DFT results

InGaZnO4 in a low-density amorphous state at 4.75 g/cm³, In atom (bonded to 5 O at 2.04 to 2.23 Å), defect-free, quenched sample 6 by LAK on r2SCAN geometries (remark: such values missed their lab check, which had only other elements; a learned potential made the glass) => ¹¹⁵In NQCC (C_Q) -144 MHz